First-principles data

Q: What does r2SCAN-D4/SMD//B3LYP-D4 with 12 explicit outer waters give for the exchange reaction C6H6O2 + [SiO(OH)3]⁻ ⇌ H2O + [Si(C6H4O2)(OH)3]⁻ in aq. solution (ligand, in any protonation state: catecholate) (remark: not checked against measurements, and ωB97M-V/SMD's mean absolute error on binding constants is 1.8 log units)?
A: The log10 of the equilibrium constant at 25 °C is -0.5.

Q: What does DFT (PBEsol) give for a perfect crystal of bcc Mo ((112) planes pulled apart along their normal at 0 K, in-plane lattice constrained, no shear, smallest repeat cell with slip ruled out, positive for tension)?
A: The normal stress (at 34.5% strain) is 45.5 GPa, the normal stress (at 35.25% strain) is 45.5 GPa, the normal stress (at 36% strain) is 45.4 GPa, the normal stress (at 39% strain) is 45.2 GPa and the normal stress (at 42% strain) is 44.7 GPa.

Task: estimate the r2SCAN+rVV10 result for a Pca2_1 ZrO2 (101) slab in vacuum (8 cation layers) (polar axis [001], substitutions of 2 F for one O, 1 per side per 37 Å², surfaces named by the polarization before relaxation) (remark: not checked against measurements; the film left that phase as it relaxed, and what it became depends on the search).
Answer: mean bond length of F bound to 1 cation (at the polarization's negative face) 1.92 Å, mean Bader charge of F bound to 1 cation (at the polarization's negative face) -0.70 e, mean bond length of F bound to 2 cations (at the polarization's negative face) 2.20 Å, mean Bader charge of F bound to 2 cations (at the polarization's negative face) -0.78 e, mean bond length of O bound to 3 cations (at the polarization's negative face) 2.11 Å and mean Bader charge of O bound to 3 cations (at the polarization's negative face) -1.30 e

Q: What does DFT (r2SCAN) give for an In atom (neighbours O at 2.08, 2.10, 2.14, 2.17 and 2.20 Å; nearest metal Ga at 3.04 Å; 5.9 Å from the defect) at an O vacancy holding one H (charge 0; as H on metal; the missing O was bonded to 1 In, 1 Ga and 1 Zn; nearest metals Ga at 1.8 Å, In at 2.0 Å, Zn at 2.5 Å, Zn at 2.8 Å and Ga at 3.6 Å) in amorphous InGaZnO4 (a-InGaZnO4) (remark: not checked against measurements; a learned potential made the glass; it may ionize in a larger cell; this method's Ga and In couplings were 30 to 70% too small in two measured radicals; the isotropic part lacks core polarization; this form is never the stable one in HSE06)?
A: The isotropic ¹¹⁵In hyperfine coupling is 116 MHz, the principal ¹¹⁵In hyperfine value (smallest in size) is 115 MHz, the principal ¹¹⁵In hyperfine value (middle in size) is 115 MHz and the principal ¹¹⁵In hyperfine value (largest in size) is 119 MHz.

Q: What does DD-RSH-CAM give for a B-on-Ca substitution (BCa) in fluorite CaF2 (remark: a lower state may be missing; an unsure finite-size correction; the host's gap may be too wide; this method missed its lab check)?
A: The transition level above valence band (-3/-5) is 12.77 eV and the transition level below conduction band (-3/-5) is 0.57 eV.

Task: estimate the PBEsol ΔSCF on r2SCAN geometries result for a Hf atom (bonded to 5 O at 2.03 to 2.35 Å and 1 Al at 3.03 Å; bonded to the added O; 2.6 Å into the monoclinic HfO2(001) from the electrode's outer plane) at interstitial O (2.1 Å into the monoclinic HfO2(001) from the electrode's outer plane) in a stack of monoclinic-phase HfO2(001) capacitor with Ti3AlC(001) electrodes (remark: atoms' shifts narrowly missed their lab check; one small model of the interface; includes a wider rearrangement of the stack; the stack's own moments are left out; without the defect, a final state screened by an electron from the metal, up to 1 eV under the poorly screened one; a final state screened by an electron from the metal, up to 1 eV under the poorly screened one; the frozen core made Hf's shifts 21% too large in test molecules).
Answer: core-level Hf 4f binding-energy shift (relative to the same atom without the defect) 0.06 eV, initial-state part of the Hf 4f shift (relative to the same atom without the defect) -0.24 eV and final-state (screening) part of the Hf 4f shift (relative to the same atom without the defect) 0.30 eV

Task: estimate the r2SCAN+rVV10 result for a free-standing (001) film of 6 cation layers cut from monoclinic (P21/c) Hf0.5Zr0.5O2 (Hf and Zr in alternate planes, with 2 H2O taken up on each face per 27 Å² cell) (remark: not checked against measurements; sensitive to the arrangement of H).
Answer: mean bond length in cation layer 1 (counted from the face with the higher vacuum level) 2.139 Å, mean bond length in cation layer 2 (counted from the face with the higher vacuum level) 2.132 Å, mean bond length in cation layer 3 (counted from the face with the higher vacuum level) 2.133 Å, mean bond length in cation layer 4 (counted from the face with the higher vacuum level) 2.133 Å, mean bond length in cation layer 5 (counted from the face with the higher vacuum level) 2.132 Å and mean bond length in cation layer 6 (counted from the face with the higher vacuum level) 2.139 Å

Task: estimate the HSE06 on r2SCAN geometries result for an H on metal at interstitial H (charge -1) in amorphous InGaZnO_x (In/Ga/Zn molar ratio 5/1/6) (remark: such values missed their lab check, which had only other elements; a learned potential made the glass; some sites include a lasting rearrangement of the glass; most sites probably have a lower form).
Answer: size of the quadrupole coupling C_Q of ²H (mean over 16 sites) 0.050 MHz, size of the quadrupole coupling C_Q of ²H (lowest of 16 sites) 0.014 MHz, size of the quadrupole coupling C_Q of ²H (highest of 16 sites) 0.076 MHz, scatter (1σ) of the size of the quadrupole coupling C_Q of ²H (over 16 sites) 0.016 MHz, size of the quadrupole coupling C_Q of ²H (mean over the 6 sites where it's bonded to 1 In and 1 Zn) 0.055 MHz and size of the quadrupole coupling C_Q of ²H (mean over the 4 sites where it's bonded to 2 Zn) 0.049 MHz

Q: What does RPBE ΔSCF on r2SCAN+rVV10 geometries give for a Zn atom (bonded to 2 Cl) of gaseous zinc dichloride (ZnCl2) (isolated molecular species) (remark: its lab check passed, but lacked some of these elements)?
A: The core-level Zn 2p3/2 binding-energy shift (relative to Zn bonded to 2 C in gaseous ZnMe2) is 1.97 eV.

Q: What does HISS give for amorphous indium gallium oxide (In:Ga = 1:1) with self-trapped holes forming a peroxide defect of charge +2 (within a few Å of a VBM O site, initial bond lengths: O–Ga 1.87 Å, O–In 2.04 and 2.23 Å) (remark: a learned potential made the glass; not checked against measurements, and a related check on crystals missed; one site in one model)?
A: The transition level below conduction band (+2/0) is 1.64 eV and the transition level above valence band (+2/0) is 1.92 eV.

Q: What does transition-state theory on r2SCAN+rVV10 give for the reaction Mo(cht)(CO)3 → Mo(cht)(CO)2* + CO* (Mo(cht)(CO)3 = tricarbonyl(cycloheptatriene)molybdenum) at a full inhibitor layer of butanethiol (bound by BuSH → C4H9S* + ½ H2; 5.6 per nm²), less one molecule per cell, on pristine TiN(100) (1.78 nm² surface unit cell, gas-phase pressure of 10 Pa) (remark: not checked against measurements; from a constrained structure, not a true saddle; the final products' energy is unknown; the reference layer relaxed to a lower form; with estimated vibrations)?
A: The log10 of the net rate per site in s⁻¹, ignoring competing reactions (150 °C) is -45.9, the log10 of the net rate per site in s⁻¹, ignoring competing reactions (250 °C) is -37.7 and the log10 of the net rate per site in s⁻¹, ignoring competing reactions (350 °C) is -32.2.

Task: estimate the B2GP-PLYP-D3(BJ)//ωB97X-D3(BJ) result for the gas-phase dissociative electron attachment e⁻ + AlMe3(CO) → AlMe2(CO) + CH3⁻ (remark: not checked against measurements).
Answer: thermochemical threshold energy at 0 K 3.04 eV

Task: estimate the r2SCAN+rVV10//rev-vdW-DF2 result for the reaction SiCl2OH* → SiClOH* + Cl* on Si-terminated tetragonal WSi2(112) (remark: the same calculation in rev-vdW-DF2 missed its lab check; the saddle is mainly another motion than the bond's breaking).
Answer: activation barrier from the adsorbed reactant 0.33 eV

Q: What does DFT (r2SCAN) give for threefold-coordinated Si with back bonds to one Ge, one O and one Si near the interface of HfO2/SiO2 on Si-strained Si0.5Ge0.5(001) (0.4-Å depth in Si0.5Ge0.5 relative to interface 4, where the lower (001) face of Si0.5Ge0.5 meets SiO2) (remark: one site in one model; one charge is only metastable; the same calculation in HSE06 failed its lab check on Si and SiC)?
A: The transition level above valence band of Si0.5Ge0.5 (+1/0) is -0.39 eV.

Task: estimate the r2SCAN-D4/SMD//B3LYP-D4 result for the oxidation of the Ge–Sn bond in the GeSn cluster model GeH2(OH)-SnH3 by H2O2 in aqueous solution (oxidation in a single elementary step, 1 molar etchant, 3 more waters included explicitly) (remark: this method missed its lab check).
Answer: Gibbs energy of the reactant complex relative to the separated reactants (25 °C) 17.1 kJ/mol, Gibbs energy of the transition state relative to the separated reactants (Ge-O forms, Sn-O forms, Ge-Sn breaks, O-O breaks and 2 H transfers, 25 °C) 81.5 kJ/mol and Gibbs energy of the product complex relative to the separated reactants (25 °C) -347.6 kJ/mol

Task: estimate the r2SCAN+rVV10 result for AsH3 adsorbed on bare bixbyite Y2O3(111) (coverage 0.52 per nm², intact) (remark: at best metastable, as a reacted form is lower in r2SCAN+rVV10).
Answer: shortest bond from adsorbate As to surface Y 3.17 Å and largest change in As-H bond length on adsorption -0.015 Å

Q: What does B2GP-PLYP-D3(BJ)//ωB97X-D3(BJ) give for the gas-phase dissociation Ni(EtCp)(OH) → Ni(OH) + EtCp (remark: not checked against measurements; spin-contaminated; an electronic state is unsure)?
A: The bond dissociation energy at 0 K is 3.80 eV.

Q: What does r2SCAN+rVV10 give for the reaction O(surface) + 2 HF(g) → 2 F(surface) + H2O(g) on fluorinated rutile SnO2(110), with 4.7 terminal F and 4.7 bridging F per nm², after replacing 4.7 O per nm² by 2 F each (1.29 nm² cell) (remark: not checked against measurements; a rebuilt layer, which a real surface needn't reach; sensitive to the slab's thickness)?
A: The mean reaction energy (from zero up to this coverage) is -0.33 eV and the mean reaction energy (from 3.1 per nm² up to this coverage) is -0.20 eV.

Task: estimate the RPBE//rev-vdW-DF2 result for the reaction cyclo[CH(Si)CHCHCHCH]* → (Cp)* + Si* on Si-terminated CoSi2(111) (remark: not checked against measurements).
Answer: reaction energy (each species adsorbed separately) 0.63 eV

Task: estimate the r2SCAN+rVV10 result for Si(OEt)4 adsorbed on Si(111), with one H on each top Si atom (coverage 0.87 per nm², intact).
Answer: deformation energy of the surface 0.01 eV, deformation energy of the adsorbate 0.02 eV, interaction energy of the deformed adsorbate and surface -0.56 eV and nonlocal dispersion term of the adsorption energy -0.45 eV

Task: estimate the DFT (r2SCAN) result for near-interface oxygen vacancy in a-HfO2/a-Al2O3 (a-HfO2 side, 5.2 Å from interface 2, site with 4 Hf nearest neighbors) (remark: one site in one model; the same calculation in HSE06 missed its lab check).
Answer: effective correlation energy U (charge 0) 1.02 eV

Q: What does hybrid DFT (HSE06) give for TaNi2Te2 (No. 62) (r2SCAN-relaxed structure, b < a < c) (remark: without dispersion, so weakly bound layers or chains may lie too far apart)?
A: The ballistic conductance per area (across the (001) plane) is 0.0337 ×10¹⁵ S/m², the ballistic conductance per area (across the (100) plane) is 0.417 ×10¹⁵ S/m², the ballistic conductance per area (across the (010) plane) is 0.399 ×10¹⁵ S/m², the ballistic conductance per area (across the (110) plane) is 0.412 ×10¹⁵ S/m², the ballistic conductance per area (across the (101) plane) is 0.393 ×10¹⁵ S/m² and the ballistic conductance per area (across the (011) plane) is 0.391 ×10¹⁵ S/m².

Task: estimate the DFT (r2SCAN) result for an H atom (of a hydroxyl; nearest O at 0.998 and 1.61 Å; its O has Ga at 1.89 Å (which has 4 O), Ga at 1.94 Å (5 O)) at an O vacancy holding two H (charge +2; as one H on metal and a hydroxyl; the missing O was bonded to 3 Ga; nearest metals Ga at 1.8 Å, Ga at 1.9 Å, Ga at 2.2 Å, Ga at 2.8 Å and Ga at 2.9 Å) in amorphous Ga2O3 (a-Ga2O3) (remark: such values missed their lab check, which had only other elements; a learned potential made the glass).
Answer: quadrupole coupling C_Q of ²H 0.196 MHz and field-gradient asymmetry η 0.04

Q: What does HSE06 on r2SCAN+rVV10 geometries give for a single MoSe2 layer (BcB) between a lower WSe2 layer (AbA) and an upper WSe2 layer (CaC) (stacking order: bottom → top, anions: uppercase, in-plane lattices: strained to match) (remark: not checked against measurements)?
A: The share of the conduction band minimum on layer 2 from the bottom is 100 % and the share of the conduction band minimum on layer 3 from the bottom is 0.00 %.

Q: What does HSE06 ΔSCF on r2SCAN+rVV10 geometries give for an O atom (bonded to H and C, and to Si of the surface) of intact adsorbed MeOH on surface of dried amorphous SiO2, with exposed Si atoms under strain and 1.4 free OH per square nanometre (surface concentration Γ = 0.69 nm⁻²) (remark: its lab check passed, but had no case like this; one small patch, and a learned potential made the glass; the surface is metastable, as it has a lower form)?
A: The core-level O 1s binding energy (from the vacuum level of the adsorbate-free surface, calibrated to one measured line) is 541.54 eV and the core-level O 1s binding-energy shift (relative to the substrate's own line) is 3.38 eV.

Task: estimate the hybrid DFT (HSE06) result for the vacancy–Sn complex (VGa–SnGa) in wurtzite GaN (-1 charge state, S = 1/2, symmetry close to C1).
Answer: net spin on all the Ga atoms -0.01 electrons, net spin on all the N atoms 1.01 electrons and net spin on all the Sn atoms 0.00 electrons

Task: estimate the ωB97M-V/C-PCM//B3LYP-D4 result for the aqueous cleavage of the Si-N bond of Si(NH2)3-NHSiH3 (a cluster model of silicon nitride) by acid hydrolysis with H3O⁺ (3 further explicit waters, etchant at 1 mol/L, associative path) (remark: this method missed its lab check; probably overstates the barrier, as another protonated group would leave first; another path, with a much lower barrier, may be taken instead; ωB97M-V's Si-N barriers are far below those from measured etch rates).
Answer: Gibbs energy barrier at 25 °C (largest rise from the reactants or any minimum reached first) 62.4 kJ/mol and log10 of the Eyring rate per bond in s⁻¹ (25 °C, 1 mol/L of etchant) 1.9

Q: What does RPBE//rev-vdW-DF2 give for the NiSi2 (111) surface (No. 225) (outer planes as cut: Si/Ni/Si/Si at depths of 0.0/0.8/1.6/3.1 Å) (remark: not checked against measurements)?
A: The work function is 4.51 eV.
Measurements on NiSi2 (Fm-3m) find a work function of 5.03 eV.

Task: estimate the ωB97X-D3(BJ) result for gaseous SnCl3(SMe)⁻ (doublet, anion of: trichloro(methanethiolato)tin).
Answer: zero-point energy 1.146 eV

Task: estimate the PBEsol on HSE06 geometries result for interstitial C in monoclinic HfO2 (P21/c) (charge +3, spin 1/2, about C1 symmetry, nucleus: O with 1 C at 1.36 Å and 3 Hf at 2.19 to 2.33 Å, 1.36 Å from the atom with the most spin) (remark: this charge is never the stable one).
Answer: isotropic ¹⁷O hyperfine coupling a -29.5 MHz, axial ¹⁷O hyperfine coupling b (A∥ = a + 2b) -17.3 MHz, quadrupole coupling eQVzz/h of ¹⁷O -7.02 MHz and net spin on the atom (in its Voronoi cell) 0.100 electrons

Q: What does a collision-limit estimate on CCSD(T)//PBE0-D3(BJ) give for the gas-phase reaction [GaH2Cl]2 → 2 GaH2Cl (remark: not checked against measurements)?
A: The log10 of an upper bound on the high-pressure rate constant in s⁻¹ (200 °C) is 6.0, the log10 of an upper bound on the high-pressure rate constant in s⁻¹ (300 °C) is 8.0 and the log10 of an upper bound on the high-pressure rate constant in s⁻¹ (400 °C) is 9.4.

Task: estimate the DFT (PBEsol) result for theta-CuGa2 (after r2SCAN structural relaxation).
Answer: product ρλ of resistivity and mean free path (constant mean free path, along a) 8.80 ×10⁻¹⁶ Ω m², product ρλ of resistivity and mean free path (constant mean free path, along c) 11.9 ×10⁻¹⁶ Ω m² and product ρλ of resistivity and mean free path (constant mean free path, from the conductivity's mean over directions) 9.64 ×10⁻¹⁶ Ω m²